First-principles data

rhombohedral Sn3Cu2Ag (R-3c) by HSEsol → computed energy band gap 0.0 eV
Sr2PtH6 (Cmce), neutral H interstitial, 36-atom cell by r2SCAN+rVV10 (remark: doubtful) → total spin moment ms of the cell 0.333 μ_B, largest local spin magnetic moment μ_spin 0.091 μ_B
tetragonal CoSnPb (P4/mbm) by r²SCAN → calculated density 10.97 g/cm3, average nearest-neighbor distance 2.719 angstrom, a 6.451 angstrom, unit-cell parameter c 5.598 angstrom, mean bond length at the Pb site for 4-fold coordination 2.818 angstrom
rhombohedral Fe3Ni (R-3m), (0001) surface, d_slab = 5.7 Å by HISS (remark: doubtful) → work function 3.9 eV
orthorhombic MgCdZnS3 (Imm2), (100) surface, d_slab = 7.9 Å by MS2 (remark: doubtful: it includes the strain energy of another functional's geometry) → surface energy σ 0.5 J m⁻²
orthorhombic CaLa3Se4 (Cmmm), S on the Se site (next to 2 Ca and 4 La), 1 of 16 replaced by r²SCAN → D(E) averaged from about 0.4 eV below to about 0.4 eV above EF 0.505 states/eV per atom
Ga3Al2AsNP3 (C2221) by r²SCAN → mean bond length at the As site for 4-fold coordination 2.454 angstrom
orthorhombic Cd5ZnSe5Te (Pmm2), Au on the Cd site (site 5 of 5), 1 of 10 replaced by PBEsol (remark: doubtful) → total spin moment ms of the cell 0.392 μ_B, largest local spin magnetic moment μ_spin 0.093 μ_B
tetragonal NbIr8 (I4/mmm), (110) surface, d_slab = 17.4 Å by HSE06 → computed energy band gap 0.0 eV
tetragonal RbCuFCl2 (I4/mcm), (100) surface, d_slab = 10.9 Å by r2SCAN+D4 → surface energy σ 0.3 J m⁻²
monoclinic ordered Ga0.8Al0.2Sb (Cm), neutral vacant Sb site (site 1 of 5), 30-atom supercell, referenced to the pure elements by r²SCAN (remark: doubtful: it includes the strain energy of another functional's geometry) → energy of formation 3.2 eV
AlB2-type ScZn2, (11-20) surface, d_slab = 8.6 Å by PBEsol → D(E) averaged from about 0.2 eV below to about 0.2 eV above EF 1.111 states/eV per atom
Pd3Ag2Sn (Cmmm) by optB86b-vdW → D(E) averaged from about 0.2 eV below to about 0.2 eV above EF 0.262 states/eV per atom
Mg2Cr2O7 (C2/m), (110) surface, 9.9 Å film by HSEsol → electron affinity χ 4.2 eV
monoclinic Mg2Cd3ZnSe6 (Cm), neutral vacant Mg site (site 2 of 2), 36-atom supercell, referenced to the pure elements by SCAN+rVV10 (remark: doubtful: it includes the strain energy of another functional's geometry) → energy of formation 5.3 eV
La2Pd4AuSb3 (P-4m2), neutral Au interstitial, 30-atom cell, from the pure elements by PBEsol → energy of formation 1.1 eV